Compound & System & Functional & Remark & Result \\
\hline
restructured a-Si3N4 with NH2 and NH & one impact of a neutral 25 eV Ne atom, incident at 90° to the surface plane, undeflected path 1.12 Å from N and 0.41 Å from Si, respectively 4.2 and 5.2 Å beneath the highest host atom, depth positive below that atom, target temperature 0 K & r2SCAN molecular dynamics & one trajectory, not a mean; a learned potential made the glass & nearest-neighbor distance of the projectile at t = 147.4 fs 3.12 Å \\
Si(100)-(2×1):Cl with one Cl per dimer Si atom & one impact of a neutral 75 eV Ar atom, incident along the surface normal, aim point 0.1 Å from the topmost Si, trajectory 0.75 Å from Cl (1.9 Å above the top) and 0.10 Å from a top Si, T = 0 K, depth measured down from the topmost host atom (negative above) & r2SCAN molecular dynamics & one trajectory, not a mean & nearest-neighbor distance of the projectile at t = 0.7 fs 3.65 Å; nearest-neighbor distance of the projectile at t = 4.1 fs 3.02 Å; nearest-neighbor distance of the projectile at t = 7.5 fs 2.40 Å; nearest-neighbor distance of the projectile at t = 11 fs 1.81 Å; nearest-neighbor distance of the projectile at t = 14.8 fs 1.38 Å; nearest-neighbor distance of the projectile at t = 15.7 fs 1.35 Å \\